First-principles data

crystal; case; method; remark; ΔγGB (specific resistance change from the clean GB) [fΩ m²]; RA product [fΩ m²]; ⟨R⟩, average electron reflection probability [%]; Landauer G/A [×10¹⁵ S/m²]
B at the Σ3 (110) twist grain boundary in bcc Mo; interstitial, 4.75 solute atoms per nm²; r2SCAN + Landauer transport; "this method missed its lab check on pure metals' clean boundaries; may not be converged"; 0.199; 0.959; 52.6; 0.5485
P at the (10-12)[1-210] symmetric tilt grain boundary in hcp Ru; substituting for Ru, 1.46 solute atoms per nm²; LAK + Landauer transport; "the same calculation in r2SCAN missed its lab check on pure metals' clean boundaries; may not be converged"; 0.004; 0.554; 49.2; 0.8882
Ni-doped Σ9 (221)[1-10] symmetric tilt grain boundary in fcc Cu; substitutional at Cu site, 1.3 solute atoms/nm²; LAK + Landauer transport; "the same calculation in r2SCAN missed its lab check on pure metals' clean boundaries; the solute hardly binds there; the solute's site lies off the boundary plane; may not be converged"; 0.018; 0.273; 23.7; 0.8679